Ni-Au-Sn compound NiAuSn4 [P4/mmm]
functional: LDA
density of states within about 0.2 eV of the Fermi level: 0.441 states/eV per atom

chromium indium silicide (Cr6InSi) [Pm-3]
functional: r²SCAN+rVV10
density of states within about 0.2 eV of the Fermi level: 0.608 states/eV per atom

U-Ni-In compound UNi4In [F-43m], +1.5% uniaxial strain along [110]
functional: r²SCAN
density of states within about 0.2 eV of the Fermi level: 1.015 states/eV per atom
spin polarisation near the Fermi level: 23.15 %
largest spin moment on one atom: 1.541 μB

barium iridium rhodium oxide (BaIrRhO6) [P312]
functional: r²SCAN
remark: doubtful: the average over energy may be far from the value at the Fermi level itself, and can even change the other way
density of states within about 0.2 eV of the Fermi level: 0.489 states/eV per atom

lanthanum nickel indium silicide (La2Ni4InSi3) [P-4m2], -1.5% uniaxial strain along [100]
functional: GGA-PBEsol
density of states within about 0.2 eV of the Fermi level: 0.708 states/eV per atom
energy relative to the unstrained cell: 1.643 meV/atom
uniaxial stress, positive in tension: -1.873 GPa

Hf-Sc-Al compound HfScAl [P6_3/mmc]
functional: GGA-PBEsol
density of states within about 0.2 eV of the Fermi level: 1.525 states/eV per atom
shear modulus (Hill average): 42.22 GPa
Young's modulus (Hill average): 110.1 GPa
elastic constant C11: 153.2 GPa
elastic constant C12: 97.65 GPa
elastic constant C13: 45.44 GPa

PtAl5 [P-3m1]
functional: r²SCAN
density of states within about 0.2 eV of the Fermi level: 0.358 states/eV per atom

iridium tin telluride (IrSnTe4) [P2/m]
functional: rVV10
density of states within about 0.2 eV of the Fermi level: 0.429 states/eV per atom
shear modulus (Hill average): 24.74 GPa
Young's modulus (Hill average): 63.60 GPa
Poisson's ratio (Hill average): 0.286
longitudinal speed of sound in a polycrystal: 3.238 km/s
transverse speed of sound in a polycrystal: 1.774 km/s

InGa3As3Bi [R3m]
functional: WC
density of states within about 0.2 eV of the Fermi level: 0.158 states/eV per atom

Sc3CuO [Cmcm]
functional: GGA-PBEsol
density of states within about 0.2 eV of the Fermi level: 0.864 states/eV per atom

Pt-Al compound Pt2Al3 [P6_3/mmc], at 9 GPa
functional: WC
density of states within about 0.2 eV of the Fermi level: 0.389 states/eV per atom

Pt-Co-Al compound Pt2CoAl2 [I4/mmm]
functional: r²SCAN
remark: doubtful
density of states within about 0.2 eV of the Fermi level: 0.424 states/eV per atom
spin polarisation near the Fermi level: -37.16 %

Mn-Co-Ga compound MnCo5Ga2 [I4/mmm]
functional: LDA
density of states within about 0.2 eV of the Fermi level: 0.980 states/eV per atom
spin polarisation near the Fermi level: -43.37 %
largest spin moment on one atom: 2.655 μB

zirconium tantalum titanium silicide (ZrTaTi2Si4) [Pmmm]
functional: r²SCAN
density of states within about 0.2 eV of the Fermi level: 0.507 states/eV per atom

CuAgAs2N4 [I-4]
functional: MS2
density of states within about 0.2 eV of the Fermi level: 0.303 states/eV per atom

Nb-W-Co compound Nb5WCo4 [P4/mmm], +1.5% uniaxial strain along [001], other dimensions held
functional: HISS
density of states within about 0.2 eV of the Fermi level: 0.592 states/eV per atom